Calculations on K₄AuICl₂ [P2/m] with LDA (remark: doubtful: it includes the strain energy of another functional's geometry) yield a ΔEf of -1.47 eV atom⁻¹.